First-principles data

The reaction Al(HCOO)2* + F* + HCOOH(g) → Al(HCOO)3* + HF(g) at a top Al atom (originally bonded to 5 F) on α-AlF3(01-12) (CN = 5 site) (1.92 nm² slab cell) was studied in r2SCAN+rVV10 (remark: not checked against measurements; a state may be metastable), where its ΔE of ligand uptake equals 1.40 eV.

The reaction Hf* + F* + CH3COOH(g) → Hf(CH3COO)* + HF(g) at a top Hf atom (originally bonded to already come out onto the surface, 6.3 Å from its site, and has 6 F) on fluorine-terminated m-HfO2(-111) with a F surface density of 18.3 nm⁻² (with surface reconstruction, 1.31 nm² surface cell) was studied in r2SCAN+rVV10 (remark: not checked against measurements; a state may be metastable; the surface has many rebuilt forms, and lower ones may exist; the surface is metastable, as it has a lower form), where its ΔE of ligand uptake equals -0.32 eV.

Within ωB97M-V//r2SCAN+rVV10, the reaction Zn(SCH3)* + F* + CH3SH(g) → Zn(SCH3)2* + HF(g) at a top Zn atom (originally bonded to 4 F and 1 O) on F-terminated wurtzite ZnO(10-10) with 11.9 F/nm² (1.34 nm² slab cell) (remark: not checked against measurements; the surface is metastable, as it has a lower form) is found to have a ΔE of ligand uptake of -0.20 eV.

Within HSE06-D3(BJ)//r2SCAN+rVV10, the reaction Hf* + CO(g) → Hf(CO)* at a top Hf atom (originally bonded to 6 F) on (100)-oriented HfF4 surface (1.52 nm² slab cell) (remark: not checked against measurements) is found to have a ΔE of ligand uptake of -0.46 eV.

The reaction Zr(hfac)2* + F* + Hhfac(g) → Zr(hfac)3* + HF(g) at a top Zr atom (originally bonded to 6 F) on beta-ZrF4 (100) (1.54 nm² slab cell) was studied in ωB97M-V//r2SCAN+rVV10 (remark: not checked against measurements; a state may be metastable; crowded by its periodic images), where its ΔE of ligand uptake equals 0.17 eV.

Within r2SCAN+rVV10, the reaction Al(OCH3)2* + F* + Si(CH3)3(OCH3)(g) → Al(OCH3)3* + SiF(CH3)3(g) at a top Al atom (originally bonded to 3 F and 3 O) on fluorinated α-Al2O3(0001) with 10.2 F/nm² (with surface reconstruction, 1.37 nm² surface cell) (remark: not checked against measurements; the starting site has a lower form; the surface has many rebuilt forms, and lower ones may exist) is found to have a ΔE of ligand uptake of -0.44 eV.

Within HSE06-D3(BJ)//r2SCAN+rVV10, the reaction La(CH3)* + F* + Al(CH3)3(g) → La(CH3)2* + AlF(CH3)2(g) at a top La atom (originally bonded to 9 F) on (0001)-oriented LaF3 surface (1.33 nm² slab cell) (remark: not checked against measurements) is found to have a ΔE of ligand uptake of 0.86 eV.

The reaction Ga(hfac)2* + F* + Hhfac(g) → Ga(hfac)3* + HF(g) at a top Ga atom (originally bonded to 3 F and 2 O) on fluorinated β-Ga2O3(010) with 11.6 F/nm² (1.37 nm² slab cell) was studied in rev-vdW-DF2//r2SCAN+rVV10 (remark: not checked against measurements; a state may be metastable; crowded by its periodic images; the surface is metastable, as it has a lower form), where its ΔE of ligand uptake equals 0.73 eV.

The reaction Mg(hfac)* + F* + Hhfac(g) → Mg(hfac)2* + HF(g) at a top Mg atom (originally bonded to 5 F) on (110)-oriented MgF2 surface (1.58 nm² slab cell) was studied in ωB97M-V//r2SCAN+rVV10 (remark: not checked against measurements; a state may be metastable), where its ΔE of ligand uptake equals 0.45 eV.

The reaction In* + F* + CH3OH(g) → In(OCH3)* + HF(g) at a top In atom (originally bonded to 3 O and 3 F) on F-covered bixbyite In2O3(111) with 3.4 F atoms per nm² (1.78 nm² slab cell) was studied in HSE06-D3(BJ)//r2SCAN+rVV10 (remark: not checked against measurements), where its ΔE of ligand uptake equals -0.01 eV.

Within rev-vdW-DF2//r2SCAN+rVV10, the reaction Zr(NMe2)* + F* + HNMe2(g) → Zr(NMe2)2* + HF(g) at the added Zr atom (originally bonded to 6 F) on β-ZrF4(100) with one added ZrF4 unit (1.54 nm² cell) (remark: not checked against measurements; a state may be metastable) is found to have a ΔE of ligand uptake of 0.98 eV.

Within HSE06-D3(BJ)//r2SCAN+rVV10, the reaction Al(acac)2* + F* + Hacac(g) → Al(acac)3* + HF(g) at a top Al atom (originally bonded to 4 F and 2 O) on amorphous AlOF (in a rebuilt form of the surface, 1.39 nm² cell) (remark: not checked against measurements; a state may be metastable; crowded by its periodic images; one site of one small amorphous model) is found to have a ΔE of ligand uptake of 1.51 eV.

The reaction Mn(acac)* + Cl* + Hacac(g) → Mn(acac)2* + HCl(g) at a top Mn atom (originally bonded to 5 Cl) on (10-14)-oriented MnCl2 surface (1.58 nm² slab cell) was studied in ωB97M-V//r2SCAN+rVV10 (remark: not checked against measurements), where its ΔE of ligand uptake equals 0.00 eV.

Within r2SCAN+rVV10, the reaction Hf(CH3COO)3* + CH3COOH(g) → Hf(CH3COO)4* + H* (on O) at a top Hf atom (originally bonded to 6 O) on uncovered monoclinic HfO2 (-111) (1.31 nm² slab cell) (remark: not checked against measurements; a state may be metastable; crowded by its periodic images; the last uptake includes an O atom's return to its site) is found to have a ΔE of ligand uptake of -0.57 eV.

Within ωB97M-V//r2SCAN+rVV10, the reaction Sc* + NH3(g) → Sc(NH3)* at a top Sc atom (originally bonded to 5 F) on ScF3(100) at its fivefold site (1.62 nm² slab cell) (remark: not checked against measurements) is found to have a ΔE of ligand uptake of -1.84 eV.

The reaction GaI2* + F* + SiI4(g) → GaI3* + SiFI3(g) at a top Ga atom (originally bonded to 5 F) on GaF3(01-12) at its fivefold site (2.01 nm² cell) was studied in rev-vdW-DF2//r2SCAN+rVV10 (remark: not checked against measurements; a state may be metastable), where its ΔE of ligand uptake equals -0.12 eV.

Within r2SCAN+rVV10, the reaction Ni(THF)* + THF(g) → Ni(THF)2* at a top Ni atom (originally bonded to 5 Cl) on (10-14)-oriented NiCl2 surface (1.44 nm² slab cell) (remark: not checked against measurements) is found to have a ΔE of ligand uptake of 0.01 eV.